## Ge3Se4(110) (C2/m), 10.7 Å film
LDA results
E_vac − EF: 4.98 eV

## Pb3Sn3S4Se2 (P-1), gold-on-tin substitution (next to 3 S and 3 Se), 1 in 9
PET-MAD-S 1.6 (machine-learned potential) results
substitution energy E_sub: 0.74 eV